Calculations on a defect pair of an interstitial hydrogen atom and a substitutional titanium impurity at the hafnium site (H(i)–Ti(Hf)) in monoclinic HfO2 (space group P2_1/c) (net spin 0 μB at charge -1 and 1 μB at charge -2, in a metastable form at charge -2) with DD-r²SCAN (remark: one charge is never the lowest (negative U); the pair isn't bound at some charges; the host also self-traps holes; such barriers missed their lab check, and real ones can be far lower) yield a Marcus barrier height for hole trapping at the defect with charge -2 of 2.45 eV. With DD-r²SCAN, we obtain for Zr on Si's site next to a vacancy of Si in alpha-quartz SiO2 (space group P3221) (net spin 0 μB at charge 0 and 1 μB at charge -1) (remark: a lower electronic state was found; the carrier changes its orbital on the way; one vibration describes it poorly; other motions may carry the capture; such barriers missed their lab check, and real ones can be far lower) a ΔE_b for e⁻ capture (Marcus), initial charge state 0 of 0.24 eV. Calculations on a substitutional chromium impurity at the germanium site (CrGe) in tetragonal GeO2 (net spin 1 μB at charge +1 and 2 μB at charge 0) with r2SCAN (remark: one charge would lose its carrier to a band; from an extrapolated curve; such barriers missed their lab check, and real ones can be far lower) yield a ΔE_b for e⁻ capture (Marcus), initial charge state +1 of 1.26 eV, a ΔE_b for hole capture, q = 0 (classical, from potential energy curves along the configuration coordinate) of 0.17 eV and a Marcus barrier height for hole trapping at the defect with charge 0 of 0.17 eV. With DD-r²SCAN, we obtain for a substitutional silver impurity at the hafnium site (AgHf) in ordered Hf0.5Zr0.5O2 (space group Pc) (net spin 1 μB at charge -2 and 0 μB at charge -3) (remark: the host also self-traps holes; such barriers missed their lab check, and real ones can be far lower) a Marcus barrier height for hole trapping at the defect with charge -3 of 0.97 eV. Calculations on a defect pair of an interstitial iron atom and a substitutional aluminum atom (Fe(i)–Al(Si)) in c-Si (net spin 4 μB at charge +1 and 3 μB at charge 0) with r2SCAN (remark: one charge would lose its carrier to a band; the carrier changes its orbital on the way; such barriers missed their lab check, and real ones can be far lower) yield a ΔE_b for e⁻ capture (Marcus), initial charge state +1 of 1.53 eV, a ΔE_b for hole capture, q = 0 (classical, from potential energy curves along the configuration coordinate) of 0.03 eV and a Marcus barrier height for hole trapping at the defect with charge 0 of 0.03 eV. With r2SCAN, we obtain for a defect pair of an interstitial hydrogen atom and a substitutional silicon atom (H(i)–Si(C)) in cubic diamond (C) (net spin 1 μB at charge 0 and 0 μB at charge -1, in a metastable form at charge 0) (remark: the pair isn't bound at some charges; such barriers missed their lab check, and real ones can be far lower) a ΔE_b for e⁻ capture (Marcus), initial charge state 0 of 1.15 eV. With HISS, we obtain for a defect pair of a substitutional indium atom and a substitutional gallium atom (InGe–GaGe) in diamond-cubic Ge (net spin 0 μB at charge 0 and 1 μB at charge -1) (remark: the pair isn't bound at some charges; such barriers missed their lab check, and real ones can be far lower) a ΔE_b for e⁻ capture (Marcus), initial charge state 0 of 0.47 eV and a Marcus barrier height for hole trapping at the defect with charge -1 of 0.00 eV. Calculations on a substitutional sodium impurity at the gallium site (NaGa) in monoclinic Ga2O3 (on the Ga site with 6 O neighbours at a mean 2.00 Å, net spin 2 μB at charge +2 and 1 μB at charge +1) with r2SCAN (remark: one charge would lose its carrier to a band; the host also self-traps holes; from an extrapolated curve; such barriers missed their lab check, and real ones can be far lower) yield a Marcus barrier height for hole trapping at the defect with charge +1 of 0.23 eV. With r2SCAN, we obtain for a substitutional molybdenum impurity at the titanium site (MoTi) in rutile TiO2 (net spin 0 μB at charge +2 and 1 μB at charge +1) (remark: depends on the cell's size; the host also self-traps holes; from an extrapolated curve; such barriers missed their lab check, and real ones can be far lower) a Marcus barrier height for hole trapping at the defect with charge +1 of 0.20 eV. With DD-r²SCAN, we obtain for Sn on Zr's site in monoclinic ZrO2 (space group P21/c) (net spin 1 μB at charge -1 and 0 μB at charge -2) (remark: one charge is never the lowest (negative U); such barriers missed their lab check, and real ones can be far lower) a ΔE_b for e⁻ capture (Marcus), initial charge state -1 of 0.02 eV. Calculations on a substitutional arsenic impurity at the oxygen site (AsO) in α-Al2O3 (space group R-3c) (net spin 0 μB at charge +1 and 1 μB at charge 0) with DD-r²SCAN (remark: a lower electronic state was found; other motions may carry the capture; one vibration describes it poorly; such barriers missed their lab check, and real ones can be far lower) yield a Marcus barrier height for hole trapping at the defect with charge 0 of 0.69 eV. Calculations on a defect pair of a silicon monovacancy and a substitutional sulfur impurity at the carbon site (VSi–SC) in 4H-SiC (on the hexagonal site of Si and the quasi-cubic site of C, net spin 1 μB at charge +1 and 2 μB at charge 0) with HISS (remark: the spin is unsure; may be a broken-symmetry spin state; other motions may carry the capture; such barriers missed their lab check, and real ones can be far lower) yield a ΔE_b for e⁻ capture (Marcus), initial charge state +1 of 1.20 eV. With HSE06, we obtain for a defect pair of a substitutional magnesium impurity at the gallium site and a substitutional beryllium impurity at the gallium site (MgGa–BeGa) in wurtzite GaN (net spin 1 μB at charge -1 and 0 μB at charge -2) (remark: the pair isn't bound at some charges; from an extrapolated curve; such barriers missed their lab check, and real ones can be far lower) a ΔE_b for e⁻ capture (Marcus), initial charge state -1 of 1.21 eV, a ΔE_b for hole capture, q = -2 (classical, from potential energy curves along the configuration coordinate) of 0.14 eV and a Marcus barrier height for hole trapping at the defect with charge -2 of 0.05 eV. With HISS, we obtain for Hf on Si's site next to interstitial O in beta-Si3N4 (space group P63/m) (net spin 0 μB at charge 0 and 1 μB at charge -1) (remark: a lower electronic state was found; one charge is never the lowest (negative U); the carrier changes its orbital on the way; one vibration describes it poorly; such barriers missed their lab check, and real ones can be far lower) a ΔE_b for e⁻ capture (Marcus), initial charge state 0 of 0.01 eV, a ΔE_b for hole capture, q = -1 (classical, from potential energy curves along the configuration coordinate) of 0.00 eV and a Marcus barrier height for hole trapping at the defect with charge -1 of 0.00 eV. With HSE06, we obtain for a substitutional carbon impurity at the oxygen site (CO) in hexagonal La2O3 (net spin 0 μB at charge +4 and 1 μB at charge +3, in a metastable form at charge +4) (remark: one charge is never the lowest (negative U); such barriers missed their lab check, and real ones can be far lower) a ΔE_b for e⁻ capture (Marcus), initial charge state +4 of 0.30 eV. Calculations on a defect pair of an arsenic monovacancy and a substitutional tin impurity at the gallium site (VAs–SnGa) in zinc-blende GaAs (space group F-43m) (net spin 0 μB at charge 0 and 1 μB at charge -1) with DD-r²SCAN (remark: the same atoms are lower as another defect; other motions may carry the capture; such barriers missed their lab check, and real ones can be far lower) yield a Marcus barrier height for hole trapping at the defect with charge -1 of 0.27 eV.